{"formula": "PdCoPt2", "sg": "P4/mmm", "xc": "v2-sregTM", "magnetization M [μ_B/atom]": 0.7}
{"formula": "rhombohedral ordered Mg0.25Hg0.5Zn0.25S", "sg": "R3m", "xc": "PET-OMat-S (machine-learned potential)", "remark": "without LO-TO splitting", "highest Γ-point phonon frequency [cm⁻¹]": 351}
{"formula": "monoclinic C4H4S2", "sg": "P21", "xc": "r²SCAN0", "calculated electronic band gap [eV]": 3.8}
{"formula": "monoclinic Ti4Mo3", "sg": "Cm", "xc": "HSE12", "calculated electronic band gap [eV]": 0.0}